DFT results

Crystal & System & Method & Remark & Infrared band strength per cell for out-of-plane polarisation [km/mol] \\
\hline
hydroxylated α-cristobalite SiO$_2$(101) (single silanols, 4.9 OH/nm²) & band of the C-H stretch of CH bonded to two C and Hf (10 modes per cell) at the reacting site after the step O-H* + HfCp2Cl2 → O-Hf(C5H5)2Cl* + HCl, computational cell 1.6 nm² in area & GGA-PBEsol & not checked against measurements; the product may have lower forms & 20 \\